r2SCAN+rVV10 run on SrYCuS3 (space group Pnma) finished: mean atomic volume = 21.5 A^3/atom